First-principles data

Formula  System  Method  Remark  Mg 2p3/2 BE shift from the substrate signal [eV]
MgO(100) (clean surface)  surface Mg atom (bonded to 5 O, and to W of the adsorbate; level with the adsorbate-free surface's top heavy atom) beside intact adsorbed W(CO)6, surface coverage 0.71 nm⁻²  PBEsol ΔSCF on r2SCAN+rVV10 geometries  its lab check passed, but had no case like this  0.60